Computed values

- amorphous InGaZnO4 of low density (5.53 g/cm³), Ga atom (bonded to 5 O; to 4 O without the defect; 3.28 Å from the defect) at an O vacancy (charge +2; the missing O was bonded to 2 Ga and 1 Zn; nearest metals Ga at 1.8 Å, Zn at 2.0 Å, Ga at 2.1 Å, Ga at 3.3 Å and Ga at 3.7 Å): r2SCAN (remark: not checked against measurements; a learned potential made the glass; without the cell's charged background, about 0.2 eV higher per unit of positive charge; with the core hole its sign may differ) Ga 1s XPS binding energy shift (initial-state approximation) referenced to the mean of all Ga sites in the defect-free film 0.22 eV, ΔEB(Ga 1s, initial state) with respect to the same site in the defect-free cell -0.02 eV